α-cristobalite SiO2(101) at a single-silanol coverage of 4.9 groups/nm², etch step (*O)3SiH + HF(g) → (*O)3SiF + H2(g) (HF replacing H), A_cell = 1.63 nm² | transition-state theory on r2SCAN+rVV10 (remark: this method missed its lab check on barriers) | base-10 logarithm of the reaction rate in s⁻¹ per unoccupied site, starting from the gaseous reactant at 1 Torr and 250 °C -6.9 | base-10 logarithm of the reaction rate in s⁻¹ per unoccupied site, starting from the gaseous reactant at 1 Torr and 600 °C -2.9 | log base 10 of the per-second reaction rate constant of the adsorbed species at 25 °C -15.2 | log base 10 of the per-second reaction rate constant of the adsorbed species at 250 °C -3.3 | log base 10 of the per-second reaction rate constant of the adsorbed species at 600 °C 3.1
F-terminated Si(100)-(2×1), one F per dimer atom, etch step (*Si)2(*SiF)Si• + IF5(g) → (*Si)2(*SiF)SiF + IF4(g) (the dangling bond taking F from IF5), 1.18 nm² slab cell | transition-state theory on HSE06-D3(BJ)//r2SCAN+rVV10 (remark: this method missed its lab check on barriers; semilocal DFT tends to lower or remove radicals' barriers) | log10 of the rate per vacant site in s⁻¹ for barrier crossing from the gas phase, 1 Torr and 25 °C 3.3 | log10 of the rate per vacant site in s⁻¹ for barrier crossing from the gas phase, 1 Torr and 250 °C 2.6 | log10 of the rate per vacant site in s⁻¹ for barrier crossing from the gas phase, 1 Torr and 600 °C 2.5 | log10 of the kinetic constant in s⁻¹ for the adsorbed molecule passing over the barrier at 25 °C 6.9 | log10 of the kinetic constant in s⁻¹ for the adsorbed molecule passing over the barrier at 250 °C 9.6 | log10 of the kinetic constant in s⁻¹ for the adsorbed molecule passing over the barrier at 600 °C 11.0
Cl-covered Si0.5Ge0.5(001)-(2×1) under −2.0% epitaxial strain, commensurate with Si, reaction GeH4(g) + Cl* → H* + GeH3Cl(g) (exchange with a surface group; the two bonds swap partners) at a surface Si atom, in-plane supercell area 2.36 nm² | transition-state theory on HSE06-D3(BJ)//r2SCAN+rVV10 (remark: not checked against measurements; one random arrangement of the alloy) | log₁₀ of the rate of crossing the barrier from the gas, per free site, in s⁻¹, at p = 1 Torr and T = 400 °C -7.3 | log₁₀ of the rate of crossing the barrier from the gas, per free site, in s⁻¹, at p = 1 Torr and T = 600 °C -4.9 | log₁₀ of the rate of crossing the barrier from the gas, per free site, in s⁻¹, at p = 1 Torr and T = 800 °C -3.3 | log₁₀ of the rate of crossing the barrier from the gas, per free site, in s⁻¹, at p = 1 Torr and T = 1000 °C -2.2
Cl-passivated Ge(111), reaction SiH2Cl2(g) + Cl* → H* + SiHCl3(g) (exchange with a surface group; the two bonds swap partners) at a surface Ge atom, in-plane supercell area 1.25 nm² | transition-state theory on HSE06-D3(BJ)//r2SCAN+rVV10 with a CCSD(T) cluster correction (remark: not checked against measurements) | log₁₀ of the rate of crossing the barrier from the gas, per free site, in s⁻¹, at p = 1 Torr and T = 300 °C -16.2 | log₁₀ of the rate of crossing the barrier from the gas, per free site, in s⁻¹, at p = 1 Torr and T = 400 °C -13.6 | log₁₀ of the rate of crossing the barrier from the gas, per free site, in s⁻¹, at p = 1 Torr and T = 500 °C -11.6 | log10[k(300 °C)/s⁻¹], starting from the adsorbed state -7.7 | log10[k(400 °C)/s⁻¹], starting from the adsorbed state -4.8 | log10[k(500 °C)/s⁻¹], starting from the adsorbed state -2.7